Compound; System; Method; Remark; Energy of the uncleaved crystal above the bulk monoclinic phase (space group P21/c) [meV per cation]
a free-standing (101) film of 8 cation layers cut from polar orthorhombic (Pca21) Hf0.5Zr0.5O2; polar axis c, Hf and Zr in alternate planes, with 1 HF taken up on each face per 37 Å² cell; PBEsol on r2SCAN+rVV10 geometries; not checked against measurements; 55.2